According to r2SCAN+rVV10, Ba3Ge2N2 (P21/m) has a total magnetic moment per atom of 0.00 μ_B/atom. According to r2SCAN+rVV10, K2Pt (Fm-3m) has a total magnetic moment per atom of 0.00 μ_B/atom. According to r2SCAN meta-GGA, BaSiH2 (Pnma) has a total magnetic moment per atom of 0.00 μ_B/atom. According to r2SCAN+rVV10, Ge1 Mg1 Mn1 (P4/nmm) has a total magnetic moment per atom of 0.00 μ_B/atom. At the r2SCAN meta-GGA level, C4 Rh1 Sc3 (Immm) shows a total magnetic moment per atom of 0.00 μ_B/atom. At the r2SCAN meta-GGA level, Al7 Au8 In1 Na2 (I222) shows a total magnetic moment per atom of 0.00 μ_B/atom. At the HSE06+D3 level, rocksalt strontium sulfide shows a total magnetic moment per atom of 0.00 μ_B/atom. At the DFT (PBE) level, PdAlO2 (R-3m) shows a total magnetic moment per atom of 0.00 μ_B/atom. According to r2SCAN meta-GGA, Al2 Pd1 Sr1 (Cmcm) has a total magnetic moment per atom of 0.00 μ_B/atom. According to r2SCAN meta-GGA, F7 In1 K1 Lu1 (Amm2) has a total magnetic moment per atom of 0.00 μ_B/atom. At the r2SCAN+U level, AlTiO3 (Pnma) shows a total magnetic moment per atom of 0.00 μ_B/atom. At the r2SCAN meta-GGA level, GaBr2O4(ClO2) (C2) shows a total magnetic moment per atom of 0.00 μ_B/atom.